Compound & Symmetry & Method & Modulus of elasticity in shear [GPa] & Elastic modulus (E) [GPa] \\
\hline
GeInTe & R-3m & r2SCAN+rVV10 & 19 & 46 \\
CoHfP & Pnma & DFT-r2SCAN & 131 & 329 \\
Cu29Se16 & P-1 & DFT-r2SCAN & 11 & 30 \\
molybdenum dioxide (MoO2) & Pbcn & r2SCAN+U & 83 & 223 \\